First-principles data

ReIn19Bi12O48 (C2, No. 5) was studied in r²SCANh (remark: with spin-orbit coupling), where its decomposition energy (negative if stable) equals 153 meV/atom.

Within r2SCAN, Sc15RbO4 (P-6m2, No. 187) is found to have a decomposition energy (negative if stable) of 67 meV/atom and a N(EF) of 0.51 per eV per atom.

GaIrTaLi (F-43m, No. 216) was studied in r²SCAN+rVV10, where its decomposition energy (negative if stable) equals -101 meV/atom.

Within r2SCAN, Ta2AuB (Cmcm) is found to have a decomposition energy (negative if stable) of 75 meV/atom and a N(EF) of 0.48 per eV per atom.